formula	space group	system	functional	remark	result	experiment
NaTlZn3O4	P21/c	-	r2SCAN	-	cell volume per atom 14.7 Å^3/atom	-
Cs3Al3OSe4S	P21/c	-	DD-r²SCANH with spin-orbit coupling	-	calculated E_gap 4.85 eV	-
CaDyTiNbO4N2	Pm	-	HSE06	4f levels left out	calculated E_gap 2.86 eV	-
LaWB4	Pbam	-	PBEsol	-	incompressibility 213 GPa	-
silicon(IV) sulfide (SiS2)	I-4	(101) slab	r2SCAN	-	surface energy 0.20 J/m2	-
(110) V2Mn5Co2Al3 surface	I4mm	-	r2SCAN	-	surface energy 2.18 J/m2	-
TiTaO4	Cmmm	double counting: following, bands: r2scan, kelvin: 600, wavelength: 5000	r²SCAN+DMFT at 600 K with no U on the anions	-	paramagnetic gap from the DMFT optics calculation 0.0 eV; reflectance at a wavelength of 5000 nm from dynamical mean-field theory 69 %; optical absorption coefficient α at λ = 5000 nm (DMFT) 12.5 per μm; DMFT optical conductivity integrated up to 0.5 eV, normalized to the band-structure value 90 %; share of incident solar energy absorbed by a flat surface in DMFT 80 %; light transmittance τ_v (metal film, thickness 10 nm, DMFT) 84 %	-
Cs6Sr2Si2S8IBr	P21	temperature: 300	Boltzmann equation in r²SCAN	-	average frequency-normalised phonon linewidth at 300 K (Boltzmann transport, r2SCAN) 8.40 %	-
CsW2(NO2)F14	P-1	-	a learned potential, harmonic, on a structure that the potential relaxed and DFT didn't	-	lowest Γ-point optical phonon frequency from a machine-learned potential (negative if imaginary) 30 cm-1; ML-potential frequency of the top Gamma-point phonon excluding the LO shift 2452 cm-1; lowest vibrational wavenumber among modes that double the unit cell (machine-learned force field, negative when imaginary) 6 cm-1; largest imaginary phonon frequency from a machine-learning potential (given as negative, 0 if none) 0 cm-1; maximum phonon frequency (machine-learning potential) 2458 cm-1; ⟨ω_ph⟩ (ML potential) 363 cm-1	-
CaNbO2N	Pmc21	-	r2SCAN	-	ε(0) 54.5	-
AuGaO2	P63/mmc	-	r2SCAN	-	shear modulus G 60 GPa; tensile modulus 162 GPa	-
LiSiC2	I-4m2	-	HSE06, on the structure from r²SCAN	-	ε_∞ (HSE06) 3.86	-
SnGeTe2	P21/m	-	HSE06	-	calculated E_g^dir 0.77 eV	-
HfP2O6	P21	-	r2SCAN	-	high-frequency dielectric constant 3.00; frequency of the lowest Γ-point optical mode 53 cm-1; highest phonon frequency at Γ with the non-analytical term correction 1241 cm-1	-
HfSnO3	R-3	-	r²SCAN+rVV10	-	incompressibility 41 GPa	-
YB3C3	Pmma	-	r2SCAN	-	magnetic moment 0.00 Bohr magnetons per atom	-
gamma-magnesium orthogermanate	-	-	r²SCAN, from the elastic constants	-	longitudinal sound velocity v_l (polycrystalline average) 8.58 km s⁻¹; polycrystalline shear wave velocity v_s 4.99 km s⁻¹; Debye temperature (T_D) derived from the elastic tensor 762 K	longitudinal speed of sound = 8.54 km/s (spinel, polycrystal), transverse speed of sound = 4.9 km/s (spinel, polycrystal)
Sc3Sb2Te	P63/mmc	spin-orbit: if heavy	Ziman's formula (on r²SCAN's electron-phonon coupling, with PBEsol's spin-orbit correction)	-	temperature coefficient of the phonon-limited resistivity at 300 K (r2SCAN, with any spin-orbit correction) 0.369 % per K	-
TlPb2BiAsF5	P3m1	-	rev-vdW-DF2	-	theoretical density 7.54 g cm⁻³; decomposition energy ΔE_d (compound minus competing phases) 50 meV/atom	-
KNa3Mg2Si2S8	P422	-	r²SCAN+rVV10	-	magnetic moment 0.00 Bohr magnetons per atom	-
Li2CdSi	F-43m	-	HSE06	-	calculated E_gap 0.32 eV	-
Nb6AuIn	F4132	-	r2SCAN	-	theoretical density 9.93 g cm⁻³; decomposition energy ΔE_d (compound minus competing phases) 25 meV/atom; cohesive energy 5.64 eV/atom; density of states at the Fermi level 1.47 per eV per atom	-
Ca3LaIr	Cmcm	-	r2SCAN	-	theoretical density 4.21 g cm⁻³; decomposition energy ΔE_d (compound minus competing phases) 53 meV/atom; cohesive energy 3.76 eV/atom; density of states at the Fermi level 0.87 per eV per atom	-
Rh6VO4(PO4)5	Imm2	-	r2SCAN	-	E_f -1.74 eV/atom	-
BiHfTi2O8	P-42m	-	HSE06	-	calculated E_gap 1.32 eV	-
Sn4Sb3	R-3m	-	r2SCAN	-	charge-current spin polarization P_j (majority spin positive) 0.00 %; smallest principal plasma frequency 4.21 eV; maximum directional plasma frequency ω_p,max 6.16 eV; resistivity scaling figure of merit ρ_0 × λ 17.9 10⁻¹⁶ Ω m²; resistivity × electron MFP, best axis 15.1 10⁻¹⁶ Ω m²; resistivity scaling figure of merit ρ_0 × λ (worst axis) 28.3 10⁻¹⁶ Ω m²	-
CaY2S4	Fd-3m	(110) surface	r2SCAN	-	surface energy 0.81 J/m2	-
Ba2Sn	Pnma	-	r²SCAN+rVV10	-	cell volume per atom 43.2 Å^3/atom	-
Ge2Se3	Cmcm	-	r²SCAN+rVV10	-	cell volume per atom 27.9 Å^3/atom	-
Mn6Sb2S9	P-31m	-	r²SCAN+rVV10	without LO-TO splitting	maximum zone-center phonon frequency (no LO-TO splitting) 299 cm-1	-
AlNbO3	C2/m	-	r2SCAN	-	incompressibility 202 GPa	-
KNaMgBr4	Pnma	temperature: 300	Boltzmann equation in PET-MAD, on a structure that the potential relaxed and DFT didn't	-	MLIP-BTE average phonon linewidth normalized by frequency at 300 K 8.25 %	-